When Os_Al in AlN (charge +3, spin 1, about C3v symmetry, nucleus: Al with 4 N at 1.85 to 2.00 Å, 3.21 Å from the atom with the most spin, mean of 6 alike) is calculated with r2SCAN on HSE06 geometries (remark: the isotropic part lacks core polarization), the ²⁷Al isotropic hyperfine coupling constant is 6.78 MHz and the axial part b of the aluminum-27 hyperfine interaction (A∥ = A_iso + 2b) is 1.39 MHz.
We ran PBEsol on HSE06 geometries on Nb_Al in α-Al₂O₃ (R-3c) (charge -1, spin 3/2, about C3 symmetry, nucleus: Al with 6 O at 1.84 to 2.01 Å, 3.52 Å from the atom with the most spin, mean of 3 alike) (remark: the isotropic part lacks core polarization) and found that its ²⁷Al isotropic hyperfine coupling constant is 8.89 MHz and its axial part b of the aluminum-27 hyperfine interaction (A∥ = A_iso + 2b) is 0.69 MHz.